1. TaZr2TiN4 [Pmm2, orthorhombic]: DFT-HSE06 near-Fermi-level density of states (DOS, window half-width ≈ 0.2 eV) 0.318 states/eV per atom